Computed values

Calculations on Pb31OsSe32 in Fmm2, #42 with r2SCAN+rVV10 yield a bulk modulus of 51 GPa.
Calculations on La4PdCu3 in Pmm2, #25 with DFT-PBEsol yield a bulk modulus of 54 GPa.
With r2SCAN+rVV10, we obtain for Y2SnSb in Cmcm a bulk modulus of 67 GPa.
Calculations on A-site-ordered perovskite SrCu3Sn4O12 with r2SCAN+U yield a bulk modulus of 199 GPa.
Calculations on Ti4Fe4Si7 in I4/mmm, #139 with DFT-r2SCAN yield a bulk modulus of 168 GPa.
With r2SCAN+rVV10, we obtain for Li2CdSn in Fm-3m, #225 a bulk modulus of 42 GPa.
Calculations on Tb3MgIn2 in P-3m1, #164 with r2SCAN+rVV10 yield a bulk modulus of 60 GPa.
With DFT-r2SCAN, we obtain for RbYO2 in R-3m, #166 a bulk modulus of 88 GPa.
Calculations on Cu7Zn4Sn in P-1, #2 with DFT-r2SCAN yield a bulk modulus of 130 GPa.
With r2SCAN+rVV10, we obtain for Sc2GeTe4 in R-3m a bulk modulus of 34 GPa.
Calculations on Zn2Fe(PO4)2 in P21/c, #14 with r2SCAN+U yield a bulk modulus of 79 GPa.
Calculations on Ga4As3P in P-43m, #215 with r2SCAN+rVV10 yield a bulk modulus of 79 GPa.
With DFT-r2SCAN, we obtain for Li7O2BrCl2 in I4/mmm, #139 a bulk modulus of 47 GPa.
With DFT-r2SCAN, we obtain for KAu2Sn in Pnma, #62 a bulk modulus of 47 GPa.
Calculations on LiCu2Ge in Fm-3m, #225 with DFT-r2SCAN yield a bulk modulus of 103 GPa.
Calculations on NaC3ON3 in Pbca, #61 with r2SCAN+rVV10 yield a bulk modulus of 13 GPa.
With DFT-r2SCAN, we obtain for SrLa3MgAlO8 in Amm2, #38 a bulk modulus of 154 GPa.
With r2SCAN+rVV10, we obtain for CdZn3Te4 in P-4m2, #115 a bulk modulus of 50 GPa.
Calculations on Y2ZrN3 in C2/m, #12 with DFT-r2SCAN yield a bulk modulus of 200 GPa.
Calculations on Sc7Mg5 in Cm, #8 with DFT-r2SCAN yield a bulk modulus of 49 GPa.
With DFT-r2SCAN, we obtain for ZrSnO4 in Cmmm, #65 a bulk modulus of 209 GPa.
With r2SCAN+U, we obtain for K2FeF5 in C2/m, #12 a bulk modulus of 40 GPa.
With r2SCAN+rVV10, we obtain for NaSc3Te4 in I4/mmm, #139 a bulk modulus of 58 GPa.
Calculations on Zr2TaTe6 in C2/m, #12 with DFT-r2SCAN yield a bulk modulus of 21 GPa.
Calculations on Mg14CdFeSi8O32 in P-1 with r2SCAN+U yield a bulk modulus of 131 GPa.
With r2SCAN+rVV10, we obtain for pyrochlore Y2Ge2O7 in Fd-3m a bulk modulus of 221 GPa.
Calculations on LaZnGa in P63/mmc, #194 with r2SCAN+rVV10 yield a bulk modulus of 68 GPa.
Calculations on Pr12Ni6Bi in Im-3, #204 with r2SCAN+rVV10 yield a bulk modulus of 48 GPa.
With DFT-r2SCAN, we obtain for LaIr2Ga3 in Cmcm, #63 a bulk modulus of 135 GPa.
With r2SCAN+rVV10, we obtain for PbHfO4 in I41/a a bulk modulus of 187 GPa.
With DFT-r2SCAN, we obtain for CaBi2Te4 in R-3m, #166 a bulk modulus of 22 GPa.
Calculations on YInSe3 in Cmc21, #36 with r2SCAN+rVV10 yield a bulk modulus of 32 GPa.